{"formula": "Nb2Mn3Ge", "sg": "R-3m, rhombohedral", "case": "neutral manganese monovacancy, simulation box of 24 atoms", "xc": "mBEEF", "density of states within about 0.4 eV of the Fermi energy [states/eV per atom]": 0.912, "spin polarization around the Fermi energy [%]": -7.99, "highest spin magnetic moment among all atomic sites [Bohr magnetons]": 2.834}
{"formula": "Mg3TiNi4", "sg": "P4/mmm", "xc": "PBEsol", "density of states within about 0.4 eV of the Fermi energy [states/eV per atom]": 0.618}
{"formula": "ScRh4Ga3", "sg": "R-3m, rhombohedral", "case": "substitutional palladium on the rhodium site (8-fold site), 1-in-16 replacement", "xc": "HSE06", "density of states within about 0.4 eV of the Fermi energy [states/eV per atom]": 0.251}
{"formula": "CaPtAl3", "sg": "Fmm2, orthorhombic", "xc": "PBEsol", "density of states within about 0.4 eV of the Fermi energy [states/eV per atom]": 0.443, "G_VRH [GPa]": 33.87, "VRH-averaged elastic modulus E [GPa]": 89.57, "polycrystalline Poisson's ratio ν (Hill average)": 0.322, "polycrystalline longitudinal sound velocity [km s⁻¹]": 4.885, "transverse sound velocity v_t of the polycrystalline aggregate [km s⁻¹]": 2.502}
{"formula": "Sc2AgZn", "sg": "P4/mmm", "case": "Ta substituting for Sc, 1 in 16", "xc": "optB88-vdW", "density of states within about 0.4 eV of the Fermi energy [states/eV per atom]": 0.925}
{"formula": "Ba2CoZnN", "sg": "P4/mmm, tetragonal", "xc": "HSE06", "density of states within about 0.4 eV of the Fermi energy [states/eV per atom]": 0.499}
{"formula": "YbCu2", "sg": "P63/mmc", "case": "neutral Cu-on-Yb antisite, 36-atom cell", "xc": "r2SCAN", "remark": "doubtful: the average over energy may be far from the value at the Fermi level itself, and can even change the other way", "density of states within about 0.4 eV of the Fermi energy [states/eV per atom]": 2.795}
{"formula": "In5Sn", "sg": "R32, rhombohedral", "case": "neutral indium monovacancy (next to 10 In and 2 Sn), simulation box of 24 atoms", "xc": "HSE06", "remark": "doubtful", "density of states within about 0.4 eV of the Fermi energy [states/eV per atom]": 0.484}
{"formula": "BaAg2BiAs", "sg": "P4/nmm, tetragonal", "case": "substitutional rubidium on the barium site, 1-in-8 replacement", "xc": "LDA", "density of states within about 0.4 eV of the Fermi energy [states/eV per atom]": 0.304}
{"formula": "PdNiGa", "sg": "P4/nmm, tetragonal", "xc": "BEEF-vdW", "density of states within about 0.4 eV of the Fermi energy [states/eV per atom]": 0.695}
{"formula": "IrCo4Cu3Al8", "sg": "Pmm2, orthorhombic", "case": "substitutional lithium on the copper site (next to 8 Al, 5 Cu and 1 Ir), 1-in-6 replacement", "xc": "PBEsol", "density of states within about 0.4 eV of the Fermi energy [states/eV per atom]": 0.394, "spin polarization around the Fermi energy [%]": 3.60, "highest spin magnetic moment among all atomic sites [Bohr magnetons]": 0.319}
{"formula": "Ta5Rh", "sg": "P4/mmm, tetragonal", "case": "substitutional manganese on the tantalum site (site 2 of 3), 1-in-20 replacement", "xc": "r2SCAN+rVV10", "density of states within about 0.4 eV of the Fermi energy [states/eV per atom]": 0.807, "spin polarization around the Fermi energy [%]": 6.82, "total spin magnetic moment of the cell [Bohr magnetons]": 3.81, "highest spin magnetic moment among all atomic sites [Bohr magnetons]": 3.801}
{"formula": "Ni5InTe", "sg": "P4/mmm, tetragonal", "case": "neutral hydrogen in an interstitial position, simulation box of 28 atoms", "xc": "r2SCAN+SOC", "density of states within about 0.4 eV of the Fermi energy [states/eV per atom]": 0.594}
{"formula": "PtTe", "sg": "R-3m, rhombohedral", "case": "substitutional tin on the platinum site, 1-in-14 replacement", "xc": "rVV10", "density of states within about 0.4 eV of the Fermi energy [states/eV per atom]": 0.520}
{"formula": "Ti5Mo", "sg": "Cmmm, orthorhombic", "xc": "r2SCAN+SOC", "density of states within about 0.4 eV of the Fermi energy [states/eV per atom]": 1.272}
{"formula": "K2Mo3As3", "sg": "P-6m2, hexagonal", "case": "substitutional germanium on the arsenic site (site 1 of 2), 1-in-12 replacement", "xc": "OFR2", "density of states within about 0.4 eV of the Fermi energy [states/eV per atom]": 0.539}
{"formula": "YCuBC", "sg": "P4/nmm, tetragonal", "case": "substitutional nickel on the copper site, 1-in-8 replacement", "xc": "PBEsol", "density of states within about 0.4 eV of the Fermi energy [states/eV per atom]": 0.305}
{"formula": "Ni3Au2CuSn6", "sg": "P-3m1, trigonal", "case": "neutral copper-on-tin antisite defect (site 2 of 3), simulation box of 36 atoms", "xc": "PBEsol", "density of states within about 0.4 eV of the Fermi energy [states/eV per atom]": 0.455}
{"formula": "La2Cu3GaGe4", "sg": "P-4m2, tetragonal", "xc": "LDA", "density of states within about 0.4 eV of the Fermi energy [states/eV per atom]": 0.268}
{"formula": "SrCo2GeP", "sg": "I4mm", "case": "Pb substituting for Ge, 1 in 5", "xc": "PBEsol", "density of states within about 0.4 eV of the Fermi energy [states/eV per atom]": 0.615}
{"formula": "majindeite (Mg2Mo3O8)", "xc": "HSE06", "remark": "doubtful: the cell's symmetry or starting geometry may have kept it from a lower structure", "density of states within about 0.4 eV of the Fermi energy [states/eV per atom]": 0.000}
{"formula": "Pd5CuAs", "sg": "P4/mmm", "case": "Al substituting for As, 1 in 4", "xc": "r2SCAN", "density of states within about 0.4 eV of the Fermi energy [states/eV per atom]": 0.587}
{"formula": "Ge5Te6", "sg": "C2/m, monoclinic", "xc": "OFR2", "density of states within about 0.4 eV of the Fermi energy [states/eV per atom]": 0.466}
{"formula": "Ti3MoSi4", "sg": "Pm, monoclinic", "xc": "PBEsol", "density of states within about 0.4 eV of the Fermi energy [states/eV per atom]": 0.599}
{"formula": "D0c Pt3Al", "case": "substitutional bismuth on the aluminum site, 1-in-8 replacement", "xc": "HSE12s", "density of states within about 0.4 eV of the Fermi energy [states/eV per atom]": 0.407}
{"formula": "Zr6InAl", "sg": "Pm-3, cubic", "case": "neutral aluminum monovacancy, simulation box of 32 atoms", "xc": "rMS-RPBEl", "density of states within about 0.4 eV of the Fermi energy [states/eV per atom]": 1.149}
{"formula": "Ti5TaRu6", "sg": "Immm, orthorhombic", "case": "neutral tantalum-on-ruthenium antisite defect (next to 2 Ta and 6 Ti), simulation box of 24 atoms", "xc": "r2SCAN+rVV10", "remark": "doubtful: the average over energy may be far from the value at the Fermi level itself, and can even change the other way", "density of states within about 0.4 eV of the Fermi energy [states/eV per atom]": 0.335}
{"formula": "GeSi2C2Sn", "sg": "P6_3mc, hexagonal", "case": "neutral tin-on-germanium antisite defect, simulation box of 36 atoms", "xc": "r2SCAN", "density of states within about 0.4 eV of the Fermi energy [states/eV per atom]": 0.142}
{"formula": "quadruple perovskite CaMn3V4O12", "case": "substitutional iron on the vanadium site, 1-in-8 replacement", "xc": "PBEsol", "density of states within about 0.4 eV of the Fermi energy [states/eV per atom]": 0.546, "spin polarization around the Fermi energy [%]": 27.22, "total spin magnetic moment of the cell [Bohr magnetons]": 37.55, "highest spin magnetic moment among all atomic sites [Bohr magnetons]": 3.523}
{"formula": "PdAl2", "sg": "Pnma, orthorhombic", "case": "substitutional lithium on the palladium site, 1-in-8 replacement", "xc": "r2SCAN+D3(BJ)", "density of states within about 0.4 eV of the Fermi energy [states/eV per atom]": 0.230}
{"formula": "Nb3VCr2Co2", "sg": "I4mm", "xc": "r2SCAN", "remark": "doubtful: a missing or small moment may come from starting with too little spin, or none", "density of states within about 0.4 eV of the Fermi energy [states/eV per atom]": 0.964, "G_VRH [GPa]": 57.87, "VRH-averaged elastic modulus E [GPa]": 159.6, "mixing energy relative to V2CrCo and Nb2CrCo in the P4/mmm structure [meV/atom]": 45.41}
{"formula": "NbW3S6Se2", "sg": "Imm2, orthorhombic", "case": "substitutional arsenic on the selenium site, 1-in-4 replacement", "xc": "r2SCAN+D3(BJ)-ATM+SOC", "density of states within about 0.4 eV of the Fermi energy [states/eV per atom]": 0.388}